DFT results

W₃NbS₆Te₂ (P3m1), point defect N_S (site 2 of 6), 1 out of 18 | HSE06+D3(BJ) | substitution energy: 2.44 eV
A15 trimolybdenum silicide, point defect Rh_Si, 1 out of 8 | PET-MAD-S 1.6 (machine-learned potential) | substitution energy: 0.92 eV
Nb₂HfC₃ (P-3m1), point defect Ta_Nb, 1 out of 8 | HSE | substitution energy: -0.17 eV
MoW₄N₅ (P-6m2), point defect Bi_W (site 1 of 2), 1 out of 16 | r²SCAN (remark: doubtful) | substitution energy: -0.01 eV